Calculated properties

compound	symmetry	functional	volume [Å³ per atom]
CuSiB₆	Pbcn	HSEsol	8.7